* C1 Mo2 N2 Nb1 in Amm2, no. 38: SevenNet-0 (machine-learned potential) arithmetic mean of the Voigt and Reuss shear moduli 124.1 GPa, aggregate Young's modulus Y (VRH) 329.3 GPa, VRH Poisson's ratio 0.326, aggregate compressional wave velocity VP 7.558 km s⁻¹, S-wave velocity of the polycrystalline material 3.837 km s⁻¹, Debye temperature derived from elastic moduli 581.7 K
* Cd2 Ru1 in I4/mcm, no. 140: PET-OMat-S (machine-learned potential) arithmetic mean of the Voigt and Reuss shear moduli 23.32 GPa, aggregate Young's modulus Y (VRH) 63.85 GPa, elastic stiffness constant C11 107.1 GPa, elastic stiffness constant C12 91.15 GPa, elastic stiffness constant C13 55.43 GPa, elastic stiffness constant C33 116.2 GPa